With r²SCAN, we obtain for Cu2GaAlSe4 (I-4, no. 82) a V/N of 21.7 Å³ per atom. Calculations on CuCd2AlTe4 (Pmn21, no. 31) with r2SCAN+rVV10 yield an E_f of -0.45 eV/atom. With r²SCAN, we obtain for CsIOF4 (Pnma, no. 62) an E_f of -1.90 eV/atom. With HSE06, we obtain for Cr(BF4)F (C2/c, no. 15) a theoretical smallest direct band-gap energy Eg,dir of 4.26 eV. Calculations on Hg3O2Cl2 (P21/c, no. 14) with r²SCAN yield a total magnetic moment per atom of 0.00 μB/atom. With r²SCAN, we obtain for the (10-10) surface of Ni3In (P63/mmc, no. 194) (remark: on (10−10), with the saddle 0.44 eV below the gas) an activation barrier Ea for dissociative adsorption of H2S(g) calculated with the r2SCAN functional of 0.00 eV. With r2SCAN+rVV10, we obtain for Th4Ru7Sb6 (Im-3m, no. 229) a rigidity modulus of 85 GPa and a Young's modulus (Y) of 215 GPa. With r²SCAN, we obtain for Ta2NbPd3 (Pmma, no. 51) an E_f of -0.28 eV/atom. With PBEsol, we obtain for the (21-32) surface of LaNi3Cu2 (P6/mmm) (no spin) a surface energy σ of 1.84 J m⁻². Calculations on Lu12Y11MoO26(O2)11 (Cm, no. 8) with r²SCAN (remark: the magnetic order is undecided) yield a largest local moment of 0.42 μ_B, a net magnetization of 0.01 T and a magnetic energy difference ΔE = E_other − EFM (lowest-energy other order) of 0.0 meV per magnetic atom. With r2SCAN+rVV10, we obtain for AgSbBr4 (P2/c, no. 13) a total magnetic moment per atom of 0.00 μB/atom. Calculations on Li2HfF6 (P-31m, no. 162) with r²SCAN yield a theoretical density of 5.21 g cm⁻³, an energy above the convex hull of competing phases of -15 meV/atom and an E_coh per atom of 5.36 eV/atom.